DFT results

r2SCAN meta-GGA run on tantalum mononitride (space group P-6m2, hexagonal), (10-10) cleavage through a layer of substitutional V on Ta sites, WC type, 2.95 V nm⁻² or 1 per 4 2D primitive cells, neutral, cut at 1.70 Å plane spacing, N/Ta terminations, V on the relaxed Ta-terminated side (remark: r2SCAN probably overstates the clean faces' magnetism) finished: Bader charge on V = 1.34 e, closest V-N contact = 2.083 Å, V height above the topmost host atom = -0.41 Å, local magnetic moment on V = 0.86 Bohr magnetons
r2SCAN meta-GGA run on molybdenum monophosphide (space group P-6m2, hexagonal), vanadium-for-Mo substitution finished: Bader charge on V = 1.16 e, local magnetic moment on V = 0 Bohr magnetons, trace of the relaxation volume tensor = -2.1 Å³, closest V-P contact = 2.41 Å
r2SCAN meta-GGA run on titanium silicocarbide (space group P63/mmc, hexagonal), vanadium-for-Ti substitution, most favorable crystallographically distinct site finished: Bader charge on V = 1.33 e, local magnetic moment on V = 0 Bohr magnetons, trace of the relaxation volume tensor = -3.8 Å³, closest V-C contact = 2.02 Å
r2SCAN meta-GGA run on vanadium monocarbide (space group Fm-3m, cubic) finished: q_Bader(V), 6-fold C-coordinated site = 1.60 e, q_Bader(C), 6-fold V-coordinated site = -1.60 e
r2SCAN meta-GGA run on 4H-carborundum, complex formed by a vanadium-for-Si substitution and interstitial F, 4H polytype, charge 0, on the Si site with 4 C at 1.89 to 1.90 Å, atom: V with 1 F at 1.90 Å and 4 C at 1.94 to 1.99 Å, part of the defect finished: ground-state partial charge on vanadium from Bader analysis = 1.69 e